DFT results

HSE06 ΔSCF on r²SCAN geometries run on 4H-SiC [P63mc], interstitial Ti, 4H polytype, charge +4, atom: C with 4 Si at 1.94 to 2.11 Å and 1 Ti at 1.97 Å, 2.0 Å from the defect (remark: such values missed their lab check) finished: ΔEB(C 1s) relative to the same site in the perfect lattice = 2.83 eV, C 1s BE shift referenced to the mean over C sites in the pristine host = 2.80 eV
PBEsol ΔSCF on r²SCAN+rVV10 geometries run on hydroxylated anatase TiO2(001) at a terminal OH coverage of 4.7 nm⁻², C atom (in C4H8O; bonded to H, O and C, and to O of the surface) of reacted butanal (turned into C4H9O2 (with OH from the slab, on Ti)), 0.78 nm⁻² coverage (remark: not checked against measurements; the real surface's full reconstruction is left out; other products may be lower) finished: core-level C 1s binding-energy shift (relative to C bonded to H, O and C in gaseous butanal) = -0.39 eV